{"compound": "extra Sn atom in amorphous sp²-bonded BN", "system": "total charge +2, EF halfway between the band edges, sample mean over cells with the metal at each cell's lowest-energy site", "method": "PBEsol on r2SCAN geometries", "remark": "not checked against measurements; the glass is a bond-switching model; the glass settled further in some cells", "formation energy in the Sn-rich limit (bulk Sn reference) [eV]": 0.82, "solution energy relative to a free tin atom [eV]": -2.74}
{"compound": "TiRu", "space_group": "Pm3̄m", "system": "Al-on-Ru substitution, rich conditions defined by equilibrium with the elemental solids or by vacancy formation energies falling to zero, other intermetallic or compound phases disregarded", "method": "RPBE on r2SCAN geometries", "remark": "not checked against measurements", "dissolution energy of Al from bulk Al (Ru-rich) [eV]": 0.91, "dissolution energy of Al from bulk Al (Ti-rich) [eV]": -0.57}
{"compound": "ZrN", "space_group": "Fm-3m", "system": "Co on Zr's site, rich limits set by the pure elements or spontaneous vacancies, ignoring other compounds", "method": "r²SCAN", "remark": "not checked against measurements", "dissolution energy of Co from bulk Co (Zr-rich) [eV]": 3.09, "dissolution energy of Co from bulk Co (N-rich) [eV]": 0.87}
{"compound": "RhAl", "space_group": "Pm-3m", "system": "O trapped at a vacancy of Rh, O next to 4 Al and 1 Rh, including the vacancy's formation, O taken from H2O with release of H2, removed Rh referred to the pure element", "method": "r²SCAN", "remark": "not checked against measurements", "solution energy without ZPE correction [eV]": 2.38, "ZPE-corrected solution energy [eV]": 2.14}
{"compound": "Al₂Cu", "space_group": "I4/mcm", "system": "N trapped at a vacancy of Cu, N neighboring 4 Al, incl. Cu vacancy formation, μ_N from N₂(g), μ_Cu from pure Cu", "method": "r2SCAN+rVV10 on rescaled r2SCAN geometries", "remark": "not checked against measurements", "solution energy without ZPE correction [eV]": -0.63, "solution energy including r2SCAN zero-point energy [eV]": -0.61}
{"compound": "amorphous InGaZnO4", "system": "one He atom, at one cell's lowest site, centred 2.27 Å from the nearest atom of the undisturbed glass, closest contact He to Ga 2.31 Å", "method": "rev-vdW-DF2 on r2SCAN+rVV10 geometries", "remark": "not checked against measurements; a learned potential made the glass", "solution energy (relative to the free gas, negative if bound) [eV]": 0.26}
{"compound": "ScAl₃", "space_group": "Pm3̄m", "system": "Ta-on-Sc substitution", "method": "RPBE on r2SCAN geometries", "remark": "not checked against measurements", "defect formation energy of dissolved Ta, chemical potentials fixed by bulk Ta and bulk Sc [eV]": 1.04}
{"compound": "amorphous phase of Si₄O₅N₂", "system": "one Ne atom, at the minimum-energy site of one simulation cell, centre 3.2 Å from the closest atom of the guest-free glass, closest contact Ne···O = 3.20 Å", "method": "rev-vdW-DF2 on r2SCAN+rVV10 geometries", "remark": "not checked against measurements; a learned potential made the glass", "solution energy (relative to the free gas, negative if bound) [eV]": -0.12}